Calculated properties

At the r2SCAN level, neutral In on the Ir site in In1 Ir2 Ti2 (#127) (relative to the pure elements, supercell of 40 atoms) shows an E_f of 1.53 eV.
At the LDA level, the (10-10) face of Al6 Ge2 Rh1 (#189) (film thickness 5.8 Å) shows a WF of 4.27 eV.